{"compound": "hexagonal MoNi3", "space_group": "P6_3/mmc, No. 194", "method": "HSE06", "computed band gap [eV]": 0.00}
{"compound": "Co2NbGe2", "space_group": "P4/mbm", "method": "AM05", "remark": "doubtful", "mean density of states in a window of roughly ±0.2 eV centred on E_F [states/eV per atom]": 0.812}
{"compound": "rhombohedral MgPb3S3Se", "space_group": "R3m, No. 160", "method": "r2SCAN", "unit-cell edge length a [angstrom]": 4.104, "c [angstrom]": 41.12, "ρ [g/cc]": 6.819, "avg. NN distance r_NN [angstrom]": 2.886}
{"compound": "orthorhombic C4H12Si", "space_group": "Pnma, No. 62", "system": "at 4 GPa", "method": "non-SCC DFTB+LJ (tight binding)", "remark": "doubtful", "m_e* [m₀]": 6.89}
{"compound": "NiAs-type BaO", "space_group": "P63/mmc", "method": "r2SCAN", "cell volume per atom [A^3/atom]": 20.5}
{"compound": "trigonal MgHg5SeTe5", "space_group": "P3m1, No. 156", "system": "-2.25% uniaxial strain along [1-100]", "method": "r2SCAN", "remark": "doubtful: the k-mesh, or the interpolation on it, may be too coarse", "reflectivity R(λ = 589 nm) [%]": 36.31, "589 nm refractive index": 3.392, "extinction coefficient κ (λ = 589 nm)": 1.419}
{"compound": "cubic perovskite BaNbO3", "method": "r2SCAN+rVV10", "mean density of states in a window of roughly ±0.2 eV centred on E_F [states/eV per atom]": 0.252}
{"compound": "tetragonal MgPd5Ag2", "space_group": "I4/mmm, No. 139", "method": "MS1", "mean density of states in a window of roughly ±0.2 eV centred on E_F [states/eV per atom]": 0.767}
{"compound": "trigonal Ti3SbO2", "space_group": "P-3m1, No. 164", "system": "at 9 GPa", "method": "HISS", "computed band gap [eV]": 0.00}
{"compound": "orthorhombic MoRh", "space_group": "Pmma, No. 51", "method": "HSE06", "E_form [eV atom⁻¹]": -0.23}
{"compound": "triclinic C16H10ZnN4O2", "space_group": "P-1, No. 2", "system": "-2.4% uniaxial strain along [100]", "method": "SevenNet-l3i5+D3(BJ) (machine-learned potential)", "E_strained − E_unstrained [meV per atom]": 0.157, "tension-positive uniaxial stress [GPa]": -0.199}
{"compound": "NaLaTl2I6", "space_group": "R3", "method": "vdW-DF-C09", "remark": "doubtful: it relaxed to a cell whose proportions differ from the given one's by over 8%", "m_e* [m₀]": 2.05}